First-principles data

With transition-state theory on ωB97M-V//r2SCAN+rVV10, we obtain for bis(ethylbenzene)molybdenum adsorbed on bare amorphous HfO2 (1.19 nm² cell) (remark: not checked against measurements; crowded by its periodic images; one patch of a glass that a learned potential made) an Arrhenius parameter E$_{a}$ of molecular desorption at 250 °C of 1.61 eV, a common logarithm of k$_{des}$ in s⁻¹ for the molecularly adsorbed species leaving intact at 150 °C of -0.4, a common logarithm of k$_{des}$ in s⁻¹ for the molecularly adsorbed species leaving intact at 250 °C of 3.3, a common logarithm of k$_{des}$ in s⁻¹ for the molecularly adsorbed species leaving intact at 350 °C of 5.8 and a common logarithm of k$_{des}$ in s⁻¹ for the molecularly adsorbed species leaving intact at 450 °C of 7.6.

Calculations on tetrakis(dimethylamido)zirconium adsorbed on a full inhibitor layer of aniline (bound by aniline → C6H6N* + ½ H2; 2.7 per nm²) on bare (110) face of tungsten (1.48 nm² of surface per supercell) with transition-state theory on rev-vdW-DF2//r2SCAN+rVV10 (remark: not checked against measurements; with estimated vibrations) yield an Arrhenius parameter E$_{a}$ of molecular desorption at 250 °C of 0.74 eV, a common logarithm of k$_{des}$ in s⁻¹ for the molecularly adsorbed species leaving intact at 150 °C of 10.2, a common logarithm of k$_{des}$ in s⁻¹ for the molecularly adsorbed species leaving intact at 250 °C of 11.9 and a common logarithm of k$_{des}$ in s⁻¹ for the molecularly adsorbed species leaving intact at 350 °C of 13.0.